## gas-phase dissociative ionization e⁻ + LaCl2(SMe) → LaCl2 + SMe⁺ + 2 e⁻
PBE0-D3(BJ)//ωB97X-D3(BJ) results
remark: not checked against measurements
minimum energy thermochemically required for the reaction at 0 K: 12.78 eV

## gas-phase ion-pair formation e⁻ + CuCp(OH2) → Cu(OH2)⁺ + Cp⁻ + e⁻
ωB97M-V//ωB97X-D3(BJ) results
remark: not checked against measurements
minimum energy thermochemically required for the reaction at 0 K: 7.37 eV

## the gas-phase dissociative electron attachment e⁻ + TiEtCl → TiCl + C2H5⁻
B2GP-PLYP-D3(BJ)//ωB97X-D3(BJ) results
remark: not checked against measurements
minimum energy thermochemically required for the reaction at 0 K: 2.87 eV

## ion-pair production in the gas phase (e + HfCl$_3$Br → HfCl$_3$⁺ + Br⁻ + e)
CCSD(T)//ωB97X-D3(BJ) results
remark: not checked against measurements
minimum energy thermochemically required for the reaction at 0 K: 9.04 eV

## gas-phase dissociative electron attachment e⁻ + Ti(iPr)(OMe)3 → Ti(OMe)3⁻ + iPr
ωB97M-V//ωB97X-D3(BJ) results
remark: not checked against measurements
minimum energy thermochemically required for the reaction at 0 K: 1.95 eV

## gas-phase dissociative electron attachment e⁻ + HfCl3(NEt2) → HfCl3⁻ + NEt2
r²SCAN-D4//ωB97X-D3(BJ) results
remark: not checked against measurements
minimum energy thermochemically required for the reaction at 0 K: 2.92 eV

## gas-phase dissociative electron attachment e⁻ + SiH3(dmp) → SiH3⁻ + dmp, dmp: 3-dimethylaminopropyl
r²SCAN-D4//ωB97X-D3(BJ) results
remark: not checked against measurements
minimum energy thermochemically required for the reaction at 0 K: 2.04 eV

## dissociative electron attachment to gas-phase GaCl$_2$(OH) yielding GaCl(OH)⁻ + Cl
PBE0-D3(BJ)//ωB97X-D3(BJ) results
remark: not checked against measurements
minimum energy thermochemically required for the reaction at 0 K: 1.55 eV

## gas-phase dissociative electron attachment e⁻ + BMeBr2 → BMeBr⁻ + Br
B2GP-PLYP-D3(BJ)//ωB97X-D3(BJ) results
remark: not checked against measurements
minimum energy thermochemically required for the reaction at 0 K: 3.65 eV

## gas-phase electron-impact dissociative ionization GeCl$_4$(NH$_3$) + e⁻ → Cl⁺ + GeCl$_3$(NH$_3$) + 2e⁻
PBE0-D3(BJ)//ωB97X-D3(BJ) results
remark: not checked against measurements
minimum energy thermochemically required for the reaction at 0 K: 16.27 eV

## gas-phase ion-pair formation e⁻ + VCp → V⁺ + Cp⁻ + e⁻
ωB97M-V//ωB97X-D3(BJ) results
remark: not checked against measurements; unsure, as CCSD(T) disagrees
minimum energy thermochemically required for the reaction at 0 K: 8.25 eV

## the gas-phase dissociative electron attachment e⁻ + Zr(OH)4 → Zr(OH)3⁻ + OH
r²SCAN-D4//ωB97X-D3(BJ) results
remark: not checked against measurements
minimum energy thermochemically required for the reaction at 0 K: 5.06 eV